Calculated properties

When Li₄Ag₅CuCd₄In₁₀S₂₄ [P1, #1] is calculated with r²SCAN+rVV10, the volume is 23.5 Å³/atom.

When Ba2ZrS4 [I4/mmm] is calculated with vdW-DF3-opt2, the volume is 27.4 Å³/atom.

We ran r²SCAN+rVV10 on Ba₂₄PbTh₇S₅₆ [Amm2, #38] and found that its volume is 28.2 Å³/atom.

We ran r²SCAN on Na₂Pd₅AlI₂Br₂ [I4/mmm, #139] and found that its volume is 23.7 Å³/atom.

When Rb₂MgS₃ [P1̄, #2] is calculated with r²SCAN+rVV10, the volume is 29.4 Å³/atom.

When BiSbSeS2 [Pnma] is calculated with vdW-DF-cx, the volume is 25.2 Å³/atom.

When Cs₃Ca₂Br₂Cl₅ [I4/mmm, #139] is calculated with r²SCAN+rVV10, the volume is 34.1 Å³/atom.

When TiNiPt₂ [P4/mmm, #123] is calculated with r²SCAN, the volume is 13.9 Å³/atom.